First-principles data

| Formula | Space group | Functional | Result |
|---|---|---|---|
| AgBi(SeO₄)₂ | I4̄ | r2SCAN | electron occupation of the 4d subshell per silver atom 9.9; band center ε_4d − E_VBM of occupied Ag states -0.81 eV; electron occupation of the 6s subshell per bismuth atom 1.9; band center ε_6s − E_VBM of occupied Bi states -9.30 eV; electron occupation of the 6p subshell per bismuth atom 1.2; band center ε_6p − E_VBM of occupied Bi states -5.50 eV |
| La₄AgTe₃ | P2/c | r2SCAN+rVV10 | electron occupation of the 4d subshell per silver atom 9.7; normalized first moment of the occupied Ag 4d projected density of states about E_F -5.20 eV; electron occupation of the 5d subshell per lanthanum atom 2.2; normalized first moment of the occupied La 5d projected density of states about E_F -2.41 eV; electron occupation of the 4f subshell per lanthanum atom 0.1; normalized first moment of the occupied La 4f projected density of states about E_F -2.24 eV |
| Pd₂Cu₃Au | Cmmm | r2SCAN | electron occupation of the 4d subshell per palladium atom 9.5; normalized first moment of the occupied Pd 4d projected density of states about E_F -2.54 eV; electron occupation of the 3d subshell per copper atom 9.8; normalized first moment of the occupied Cu 3d projected density of states about E_F -2.16 eV; electron occupation of the 5d subshell per gold atom 9.7; normalized first moment of the occupied Au 5d projected density of states about E_F -4.64 eV |
| La₂Pt₃Ga | Fmmm | r2SCAN | electron occupation of the 4s subshell per gallium atom 1.2; normalized first moment of the occupied Ga 4s projected density of states about E_F -6.75 eV; electron occupation of the 4p subshell per gallium atom 2.0; normalized first moment of the occupied Ga 4p projected density of states about E_F -2.92 eV |
| Tl₃La₂YSe₆ | C2/m | r2SCAN+rVV10 | electron occupation of the 6s subshell per thallium atom 1.9; band center ε_6s − E_VBM of occupied Tl states -4.66 eV; electron occupation of the 6p subshell per thallium atom 0.9; electron occupation of the 5d subshell per lanthanum atom 1.8; electron occupation of the 4f subshell per lanthanum atom 0.2; band center ε_4f − E_VBM of occupied La states -1.64 eV |
| Ba₃Au₄ | Immm | r2SCAN | electron occupation of the 5p subshell per barium atom 6.0; normalized first moment of the occupied Ba 5p projected density of states about E_F -14.20 eV; electron occupation of the 5d subshell per gold atom 9.8; normalized first moment of the occupied Au 5d projected density of states about E_F -4.50 eV |
| BaAg2In6 | P4/mmm | r2SCAN | electron occupation of the 5p subshell per barium atom 6.0; normalized first moment of the occupied Ba 5p projected density of states about E_F -14.08 eV; electron occupation of the 4d subshell per silver atom 9.8; normalized first moment of the occupied Ag 4d projected density of states about E_F -5.00 eV; electron occupation of the 5s subshell per indium atom 1.3; normalized first moment of the occupied In 5s projected density of states about E_F -4.86 eV |
| TaPd2Au6 | C2/m | r2SCAN | electron occupation of the 5d subshell per tantalum atom 3.8; normalized first moment of the occupied Ta 5d projected density of states about E_F -3.43 eV; electron occupation of the 4d subshell per palladium atom 9.3; normalized first moment of the occupied Pd 4d projected density of states about E_F -3.08 eV; electron occupation of the 5d subshell per gold atom 9.7; normalized first moment of the occupied Au 5d projected density of states about E_F -4.71 eV |